Calculated properties

## Ge(001)–GeO2 interface, interstitial H (charge -1; 7.8 Å into the Ge from the interface; nearest its centre are H at 0.0 Å, Ge at 1.7 Å and Ge at 2.5 Å) in a stack
PBEsol on HSE06 geometries results
remark: atoms' shifts narrowly missed their lab check; one small model of the interface
defect-induced initial-state Ge 2p CLS of a single atom at 1.7 Å from the centre of the defect: -0.48 eV
defect-induced Ge 2p core-level binding energy shift (initial-state approximation, mean of 2 atoms at 2.5 Å from the defect centre): -0.26 eV
defect-induced initial-state Ge 2p CLS of a single atom at 2.6 Å from the centre of the defect: -0.25 eV
defect-induced Ge 2p core-level binding energy shift (initial-state approximation, mean of 2 atoms at 2.8 Å from the defect centre): -0.29 eV
initial-state Ge 2p core-level shift (CLS) in binding energy due to the defect for a single atom at 2.9 Å from its centre (lower in value of 2 inequivalent sites there): -0.30 eV
defect-induced initial-state Ge 2p binding-energy shift for one atom 2.9 Å from the defect center (higher-valued of 2 site types at that distance): -0.17 eV

## otherwise clean Si(001)-2×1, reaction Si2H5* → SiH(SiH3)* + H* (decomposition of an adsorbed fragment; the group's H moves to a surface Si atom that is two bonds from its site, and its Si atom bonds to a surface Si atom that is two bonds from its site) at the two atoms of one dimer (Si-Si2H5 and Si-H), 2.36 nm² cell
HSE06-D3(BJ)//r²SCAN+rVV10 results
remark: not checked against measurements; a bare dimer is flat rather than buckled in some state; its electronic state is in doubt; other bonds change too; the reference surface relaxed to a lower form
ΔE_rxn: -0.44 eV